## adlayer of dmbd on Al-terminated RuAl(100), 1.61 nm² cell, dmbd: 2,3-dimethylbutadiene
optB88-vdW//rev-vdW-DF2 results
remark: not checked against measurements
average chemisorption or physisorption energy per adsorbate at 0.6 per nm², negative if bound: -2.09 eV
average chemisorption or physisorption energy per adsorbate at 1.2 per nm², negative if bound: -2.14 eV
average chemisorption or physisorption energy per adsorbate at 1.9 per nm², negative if bound: -2.07 eV
average chemisorption or physisorption energy per adsorbate at 2.5 per nm², negative if bound: -1.95 eV

## wurtzite AlN with 8.33% B on the cation sublattice, (0001) film, +2% biaxial strain, one Al44B4N48 SQS, single-domain
DFT (LDA) results
remark: the same calculation in r2SCAN+rVV10 missed its lab check
effective thin-film piezoelectric coefficient d33,f (substrate-clamped, along the surface normal): 6.40 pm/V

## B-Y co-doped wurtzite AlN with 16.7% B and 16.7% Y on the cation sites, cell and ions relaxed to zero stress, single Al32B8Y8N48 SQS cell
r²SCAN+rVV10 results
Bader charge of Al (average): 2.49 e
Bader charge of B (average): 2.25 e
Bader charge of Y (average): 1.99 e
Bader charge of N (average): -2.37 e

## reaction NH* + O* → OH* + N* on Ir(111)
r²SCAN+rVV10//rev-vdW-DF2 results
remark: not checked against measurements
ΔE_rxn (species adsorbed separately): 0.43 eV

## gas-phase reaction GaCp → Ga + Cp
PBE0-D3(BJ) results
remark: not checked against measurements
ΔH_diss(298 K) of the bond: 348.9 kJ/mol
entropy change of the reaction at 298 K and 1 bar: 151 J/(mol K)

## Mo(110), with half a layer of O in threefold hollows (2×1), reaction Hf(NMe2)4 → Hf(NMe2)3* + NMe2* (Hf(NMe2)4 = tetrakis(dimethylamido)hafnium), 1.12 nm² cell
RPBE//r²SCAN+rVV10 results
remark: r2SCAN+rVV10 missed its lab check on barriers; from a constrained structure, not a true saddle
apparent activation energy relative to the separated reactants: 0.96 eV

## low-density amorphous structure of InGaZnO4 at 5.53 grams per cubic centimetre, O atom (of a hydroxyl; neighbours In at 2.19 Å (which has 6 O), In at 2.20 Å (6 O); H at 0.965 Å; 0.97 Å from the defect) at interstitial H (charge +1; as a hydroxyl; nearest metals In at 2.7 Å, In at 2.7 Å, Ga at 2.9 Å, In at 3.6 Å and Ga at 4.0 Å)
r²SCAN with half a core hole results
remark: such values missed their lab check; a learned potential made the glass
O K-edge XAS onset shift vs. the same atom in the defect-free structure: 1.61 eV
centre-of-gravity shift of the O K-edge absorption spectrum with respect to the same atom in the defect-free cell: 1.26 eV

## Pd/Si-terminated Fe2P-type Pd2Si(0001) with a flat, clean surface, cut with its top layer 1.75 Å above the next (Pd/Si) layer, termination variant 1, 145 Å² surface cell
DFT (r2SCAN) results
remark: not checked against measurements
share of surface-reflected electrons that conserve k∥: 1
interband reflection fraction for electrons: 0.14

## gaseous SiH3(OtBu), name: (tert-butoxy)silane
CCSD(T)//ωB97X-D3(BJ) results
remark: not checked against measurements
vertical ionization potential: 10.29 eV
ionization energy (adiabatic): 9.66 eV

## interstitial O in amorphous In-Ga-Zn oxide (In:Ga:Zn = 1:2:1), at a site where it rests at charge 0 as a peroxide ion, with O bonded to In at 2.11 Å, Zn at 2.11 Å, and O bonded to Ga at 1.85 Å, In at 2.32 Å, Fermi level at the conduction band minimum, against ½O2
HISS results
remark: a learned potential made the glass; not checked against measurements, and a related check on crystals missed; one site in one model
formation energy in charge state 0: 1.20 eV
formation energy in charge state -2: -2.51 eV

## bare W(110) surface versus an amorphous Si3N4 surface with 4.3 NH2 per nm² and 4.3 NH per nm², initial uptake of tetrakis(dimethylamido)hafnium after the inhibitor benzaldehyde (100 Pa; a layer with a one-molecule gap in each cell wherever it stays), precursor partial pressure 10 Pa
transition-state theory on r²SCAN+rVV10 (no better than guessing on published processes) results
remark: this method missed its lab check on sticking probabilities; first steps on ideal surfaces, not a film's selectivity; one patch of a glass that a learned potential made; the slab has a lower form; this approach missed its lab check on selectivity; uptake on W(110) may be too high
orders of magnitude by which uptake on W(110) is faster than on Si3N4 at 150 °C: 0.8
orders of magnitude by which uptake on W(110) is faster than on Si3N4 at 250 °C: 2.3
orders of magnitude by which uptake on W(110) is faster than on Si3N4 at 350 °C: 3.5

## gaseous Zr(SiH3)(OMe)3, name: trimethoxo(silyl)zirconium
ωB97X-D3(BJ) results
zero-point energy: 4.055 eV

## AlEt3 adsorbed on bare TiN(111), ending in Ti, coverage 1.08 per nm², reacted: split into AlC2H5 (on Ti), C2H2 (on Ti), 4 × H (on Ti) and C2H4 (on Ti), 2 Al-C and 4 C-H bonds opened
vdW-DF2 results
remark: the same calculation in r2SCAN+rVV10 missed its lab check; counts from the monomer, though the vapour can be largely dimers; other products may be lower
reactive adsorption energy E_ads vs. gas-phase adsorbate (more negative = stronger binding): -7.40 eV

## amorphous indium gallium oxide with an atomic In:Ga ratio of 3:1, O atom (bonded to 3 In and 1 Ga; to 4 In without the defect; 3.76 Å from the defect) at an O vacancy (charge +2; the missing O was bonded to 3 In and 1 Ga; nearest metals Ga at 1.9 Å, In at 2.3 Å, In at 2.5 Å, In at 2.5 Å and In at 3.4 Å)
HSE06 on r²SCAN geometries results
remark: such values missed their lab check; a learned potential made the glass; includes a lasting rearrangement of the glass
¹⁷O QCC (C_Q): 3.80 MHz

## amorphous HfO2/amorphous InGa3Zn2O8 heterostructure, Hf atom (bonded to 5 O at 1.97 to 2.18 Å; 4.4 Å into the amorphous HfO2 from the interface) in a stack
PBEsol ΔSCF on HSE06 geometries results
remark: atoms' shifts narrowly missed their lab check; one small model of the interface; the frozen core made Hf's shifts 21% too large in test molecules
EB − ⟨EB⟩ for Hf 4f (average taken inside the amorphous HfO2): -0.12 eV
Hf 4f binding-energy shift in the initial-state approximation, referenced to the mean line inside the amorphous HfO2 layer: -0.16 eV
Hf 4f final-state shift vs. the mean BE inside the a-HfO2 layer: 0.04 eV

## α-cristobalite SiO2(101) with 4.9 single silanols per nm², reaction O-Hf(C5H5)(NMe2)2* + NH3 → O-Hf(C5H5)(NH2)(NMe2)* + HNMe2 (co-reactant's ligand exchange; following O-H* + HfCp(NMe2)3 → O-Hf(C5H5)(NMe2)2* + HNMe2; the grafted Hf is bonded to one O of the surface), 1.63 nm² cell
rev-vdW-DF2//r²SCAN+rVV10 results
remark: r2SCAN+rVV10 missed its lab check on barriers; a higher saddle may lie on the way; a lower path may exist; other bonds change too
activation energy of the reverse reaction starting from the adsorbed products: 0.80 eV

## bare monoclinic-phase HfO2 (001) substrate, surface Hf atom (bonded to 4 O, and to O of the adsorbate; 0.8 Å below the adsorbate-free surface's top heavy atom) beside intact adsorbed acetic acid, θ = 0.95 nm⁻²
r²SCAN+rVV10 results
remark: the surface is metastable, as it has a lower form; at best metastable, as a reacted form is lower; a bond of the surface opens
smallest bonded Hf–O distance: 1.92 angstrom
largest bonded Hf–O distance: 2.22 angstrom
surface–adsorbate Hf–O bond length: 1.98 angstrom

## Ce-doped tetragonal ZrO2 (P42/nmc) with 6.25% of the cation sites substituted, epitaxially strained to the (001) plane of the polar phase at +2% biaxial strain, in its own lowest-energy orientation, single Zr30Ce2O64 SQS
r²SCAN+rVV10 results
remark: this method missed its lab check; the tetragonal cell is distorted, and is tetragonal only on average
orientationally averaged static dielectric constant, clamped cell: 19.9
static permittivity normal to the film at fixed strain, with its fourfold axis in the film's plane: 21.6
smallest principal component of the clamped static dielectric tensor: 15.7
intermediate principal component of the static permittivity tensor (clamped): 21.6
largest principal low-frequency dielectric constant, clamped (fixed strain): 22.3

## amorphous In-Ga-Zn-O (In:Ga:Zn = 4:1:1), H atom (neighbours In at 1.77 Å (which has 4 O); nearest O at 2.56 and 2.58 Å) at interstitial H (charge -1; as H on metal; nearest metals In at 1.8 Å, In at 2.5 Å, In at 2.9 Å, Zn at 3.3 Å and Zn at 3.5 Å)
LAK on r²SCAN geometries results
remark: such values missed their lab check, which had only other elements; a learned potential made the glass; usually not the lowest form at this charge; includes a lasting rearrangement of the glass
nuclear quadrupole coupling constant C_Q of ²H: 0.059 MHz
ηQ: 0.02

## ionizing electron–GaBr3(C2H4) collision producing GaBr3 + C2H4⁺ + 2e in the gas phase
r²SCAN-D4//ωB97X-D3(BJ) results
remark: not checked against measurements
thermodynamic threshold (T = 0 K): 10.58 eV

## 2×1-reconstructed clean Si(001), reaction SiH4(g) → SiH3* + H* (dissociative adsorption) at neighbouring atoms of two dimers in one row (bare Ge and bare Ge), slab model with a 2.36 nm² lateral cell
r²SCAN+rVV10 results
remark: not checked against measurements; a state with two lone dangling bonds may have a lower, spin-polarized form
energy of the product relative to the separated reactants: -1.52 eV

## cubic Al1 Sc1 (Pm-3m, cubic), native Sc interstitial, Sc-Sc split interstitial at an Sc site, axis close to ⟨101⟩
PBEsol + dilute-defect thermodynamics results
remark: not checked against measurements
apparent activation energy of defect formation at 300 °C in the perfectly stoichiometric compound: 4.10 eV
apparent activation energy of defect formation at 300 °C for a 0.2 at.% Al excess: 4.60 eV
apparent activation energy of defect formation at 300 °C for a 0.2 at.% Sc excess: 3.63 eV

## Co adsorbed on free-standing single-layer 2H-WSe2
r²SCAN+rVV10 with spin–orbit coupling results
remark: such values missed their lab check
trap level Et − Ev (+1/0): 0.50 eV
trap depth Ec − Et (+1/0): 0.91 eV
absolute (+1/0) transition level (vacuum level = 0): -4.59 eV
trap level Et − Ev (0/−1): 1.42 eV
trap depth Ec − Et (0/−1): 0.00 eV
absolute (0/-1) transition level (vacuum level = 0): -3.67 eV

## the reaction CH3NHC* → CH3NC* + H* on Ni-terminated δ-Ni2Si(100) (axes b < a < c)
optB88-vdW//rev-vdW-DF2 results
remark: not checked against measurements
ΔE_rxn (species adsorbed separately): -0.29 eV

## alpha-aluminium oxide (R-3c, rhombohedral), interstitial Mo
DFT (r2SCAN) results
remark: the spin is unsure; a lower state may be missing
on-site magnetic moment of Mo in the +1 charge state, integrated over the PAW sphere: 0.83 μB

## gas-phase ion-pair dissociation e⁻ + SbH2F → SbH2⁺ + F⁻ + e⁻
PBE0-D3(BJ)//ωB97X-D3(BJ) results
remark: not checked against measurements
thermodynamic threshold (T = 0 K): 9.70 eV

## SiHMe3 adsorbed on bare Cu(111), coverage 1.14 per nm², intact
rev-vdW-DF2 results
remark: the same calculation in r2SCAN+rVV10 missed its lab check
adsorption energy, negative when adsorption is favourable: -0.54 eV

## amorphous In-Ga-Zn-O (In:Ga:Zn = 4:2:3), Ga atom (bonded to 5 O; 3.21 Å from the defect) at an O vacancy holding one H (charge -1; as H on metal; the missing O was bonded to 2 In and 1 Ga; nearest metals Ga at 1.7 Å, In at 2.1 Å, Zn at 2.7 Å, In at 3.4 Å and Zn at 3.5 Å)
DFT (r2SCAN) results
remark: not checked against measurements; a learned potential made the glass; it may ionize in a larger cell; metals trap two of the electrons, and in HSE06 such forms are almost never as stable as charge +1; includes a lasting rearrangement of the glass; without the cell's charged background, about 0.2 eV higher per unit of positive charge; with the core hole its sign may differ
initial-state chemical shift of the Ga 1s binding energy from its mean in the defect-free film: 0.37 eV
initial-state ΔBE(Ga 1s) vs. the same atom without the defect: 0.06 eV

## SiCl on the silicon-terminated PtSi(011) surface, Miller index referred to axes b < a < c
rev-vdW-DF2 results
remark: some starts fell apart, so it may be short-lived
minimum Si-Si bond length between adsorbate and surface: 2.41 angstrom
closest Si(ads)–Pt(surf) contact: 2.42 angstrom
silicon–chlorine bond length in the adsorbate: 2.08 angstrom

## cubic Ge (germanium) (Fd-3m, cubic), Bi solute atom at an Ge lattice site, coherent TB on (111),, 0 charge state, its own carrier present, heavy-doping regime
r²SCAN (VASP) results
remark: not checked against measurements
ΔE_seg (site adjacent to the fault plane, nearest position, negative = segregation favored): -0.077 eV

## rocksalt niobium(IV) carbide (Fm-3m, cubic), relaxed using the r2SCAN functional
PBEsol + Boltzmann transport with a constant mean free path results
remark: not checked against measurements
transverse ordinary magnetoresistance Δρ/ρ0 (three-axis mean, B × mean free path = 100 T·nm): 0.28 %
transverse ordinary magnetoresistance Δρ/ρ0 (three-axis mean, B × mean free path = 1000 T·nm): 11 %
longitudinal orbital MR ratio [ρ(B) − ρ(0)]/ρ(0) at Bℓ = 100 T nm, three-axis mean: 0.096 %
longitudinal orbital MR ratio [ρ(B) − ρ(0)]/ρ(0) at Bℓ = 1000 T nm, three-axis mean: 3.2 %

## the aqueous cleavage of the Si-N bond of SiF3-NHSiH3 (a cluster model of silicon nitride) by H2PO4⁻, 3 further explicit waters, etchant at 1 mol/L, an alternative to the lowest path found, associative path
r²SCAN-D4/SMD//B3LYP-D4 results
remark: this method missed its lab check; ωB97M-V's Si-N barriers are far below those from measured etch rates
Δ‡G at 25 °C (greatest increase from the reactants or any preceding local minimum): 34.7 kJ/mol